Computed values

We ran HSE06 on the Sc-Fe-Ga compound ScFeGa5 (P4/mmm) and found that its ΔHf is -0.21 eV/atom. We ran PBEsol on ZrRuRhGa (F-43m) and found that its ΔHf is -0.77 eV/atom. We ran PBEsol on the Ca-Au-Ag-Zn compound CaAu2AgZn2 (P-3m1) and found that its ΔHf is -0.41 eV/atom. When the Ti-Rh-Pd-Ag compound TiRhPdAg (Pmmm) is calculated with r2SCAN, the ΔHf is -0.43 eV/atom. We ran r2SCAN on the Sc-Pt-In compound ScPt2In (P4/mmm) and found that its ΔHf is -0.99 eV/atom. We ran RPA@r2SCAN on lithium aluminum oxide (LiAlO2) (I-42d) and found that its ΔHf is -3.01 eV/atom. As measured, LiAlO2 (phase not stated) has a formation enthalpy of -1188.7 kJ/mol (298 K). When scandium indium tungsten oxide (ScInW2O8) (P-3m1) is calculated with LDA (remark: doubtful: it includes the strain energy of another functional's geometry), the ΔHf is -2.49 eV/atom. We ran PBEsol on Ti2CSi (Imm2) and found that its ΔHf is -0.52 eV/atom.